DFT results

When Cu2MoO4 in No. 88 is calculated with r²SCAN+U, the formation energy is -1.20 eV per atom.
When K2CuSbSe4 in I-4 is calculated with HSE06, the formation energy is -0.73 eV per atom.
We ran r²SCAN+rVV10 on K3ScTe3 in No. 12 and found that its formation energy is -1.33 eV per atom.
We ran r²SCAN on ZnMoN2 in No. 194 and found that its formation energy is -0.41 eV per atom.